saddle point for the gas-phase Pt(CH3)(NH2)(CO)2 + NH3 → Pt(NH2)2(CO)2 + CH4 protonolysis reaction, S = 0 pathway; ωB97X-D3(BJ); Pt···C separation in the bond undergoing cleavage: 2.71 Å; breaking-bond Pt-C MBO: 0.40; H···N separation in the bond undergoing cleavage: 1.19 Å; breaking-bond H-N MBO: 0.53; d(Pt–N) of the forming bond: 2.13 Å; Mayer bond order between the bond-forming Pt and N atoms: 0.53
transition state of the gas-phase ligand exchange PtH2(CH3)Cp + BH3 → PtH3Cp + BH2CH3, S = 0 pathway; ωB97X-D3(BJ); Pt···C separation in the bond undergoing cleavage: 2.10 Å; breaking-bond Pt-C MBO: 0.79; B···H separation in the bond undergoing cleavage: 1.22 Å; breaking-bond B-H MBO: 0.86; d(Pt–H) of the forming bond: 2.11 Å; Mayer bond order between the bond-forming Pt and H atoms: 0.07
transition state for the gas-phase silylation reaction Pt(CH3)2(CO)2 + Si2H6 → Pt(SiH3)(CH3)(CO)2 + SiH3CH3, singlet pathway, elementary step 2 of 2; ωB97X-D3(BJ); platinum–carbon distance for the bond that the reaction cleaves: 2.40 Å; Mayer bond order for the platinum–carbon bond that undergoes cleavage in the reaction: 0.29; scissile Si–Si bond distance: 3.32 Å; Mayer bond index of the scissile Si–Si bond: 0.00; r_Pt–Si (bond formed during the reaction): 2.36 Å; Mayer bond order of the new Pt–Si bond made by the reaction: 0.81
the transition state of the gas-phase protolysis Pt(CH3)2(cod) + PH3 → Pt(CH3)(PH2)(cod) + CH4, singlet path, step 1 of 2; cod: 1,5-cyclooctadiene; ωB97X-D3(BJ); platinum–carbon distance for the bond that the reaction cleaves: 2.15 Å; Mayer bond order for the platinum–carbon bond that undergoes cleavage in the reaction: 0.85; hydrogen–phosphorus distance for the bond that the reaction cleaves: 1.71 Å; Mayer bond order for the hydrogen–phosphorus bond that undergoes cleavage in the reaction: 0.50; r_Pt–P (bond formed during the reaction): 2.49 Å; Mayer bond order of the new Pt–P bond made by the reaction: 0.55